Computed values

[r2SCAN+rVV10] monoclinic P21/c Hf0.75Zr0.25O2 with 6.25% cation-site Gd doping and 1.56% of O sites vacant for charge compensation, 0 GPa, Hf23Zr7Gd2O63 quasirandom supercell, single configuration: mean Born effective charge of Gd = 3.93 e, mean Born effective charge of Hf = 5.13 e, mean Born effective charge of Zr = 5.21 e, mean Born effective charge of O = -2.57 e